Computed values

We ran DFT (PBEsol) on Te substituting for As in In5PAs4 [I-4] (25% Te) and found that its computed gap between filled and empty levels is 0.000 eV.
When the (10-10) surface of Li2HfF6 [P-31m] (17.2 Å film) is calculated with HSE06@PBE, the electron affinity is 0.9 eV.
We ran MACE-MPA-0 (machine-learned potential) on I substituting for Te (site 2 of 2) in Ba2GeSe2Te2 [P21/m] (1 in 8) and found that its substitution energy is -0.5 eV.
When the (11-20) surface of PbCdTe2 [R-3m] (8.8 Å film) is calculated with WC, the ionization energy is 4.7 eV.
When a sheet of 2H-WTe2 [P63/mmc] (2 layers) is calculated with DFT (PBEsol), the electron affinity is 3.7 eV.
We ran PBE+D3(BJ) on Sb2STe2 [R3m] and found that its bulk modulus is 42 GPa.
We ran r²SCAN+D4 on Cd3Hg3SeS2Te3 [Cm] and found that its energy of mixing from CdHgSeTe and CdHgSTe in the R3m structure is -0.657 meV/atom.
When substitutional Pb on the K site in KTaO3 [Pm-3m] (12.5% Pb-doped) is calculated with r2SCAN meta-GGA, the lattice constant a is 4.003 Å, the mean distance from the doped site to its 12 nearest neighbours is 2.802 Å and the change in volume per atom is 0.524 %.
When a (010)-oriented surface of Ga4Al2Sb3As3 [Cm] (12.5 Å thin film) is calculated with DFT (PBE), the electron affinity is 3.9 eV.
We ran SevenNet-l3i5 (machine-learned potential) on Br substituting for Se (site 1 of 2) in Mg2SSe [P3m1] (1 in 8) and found that its substitution energy is 0.0 eV.
When a (010)-oriented surface of orthorhombic NiGe (5.2 Å thin film) is calculated with r2SCAN meta-GGA, the work function is 4.5 eV.
We ran r2SCAN meta-GGA on Cl substituting for Se (site 1 of 3) in Zn4Se3Te [P3m1] (16.7% Cl) and found that its lattice constant a is 4.094 Å, its lattice constant c is 13.72 Å, its mean distance from the doped site to its 4 nearest neighbours is 2.670 Å and its change in volume per atom is 2.929 %.